Computed values

At the r²SCAN with semicore states level, an O atom (bonded to 4 In at 1.99 to 2.24 Å) in amorphous oxide with a metal composition of In:Ga:Zn = 5:1:6 (melt-quench model no. 3, without defects) (remark: such values missed their lab check; a learned potential made the glass) shows a nuclear quadrupole coupling constant C_Q of ¹⁷O of -2.56 MHz.
According to DFT (r2SCAN), an O atom (bonded to 1 In and 2 Ga; 2.77 Å from the defect) at an O vacancy holding two H (charge +2; as one H on metal and a hydroxyl; the missing O was bonded to 2 In, 1 Ga and 1 Zn; nearest metals In at 2.0 Å, In at 2.2 Å, Ga at 2.2 Å, Zn at 2.9 Å and Ga at 3.4 Å) in amorphous oxide with a metal composition of In:Ga:Zn = 3:1:2 (remark: not checked against measurements; a learned potential made the glass; without the cell's charged background, about 0.2 eV higher per unit of positive charge; with the core hole its sign may differ) has an initial-state O 1s core-level binding energy shift relative to the O average in the defect-free film of 0.34 eV and an initial-state O 1s core-level binding energy shift relative to the same atom in the defect-free structure of 0.29 eV.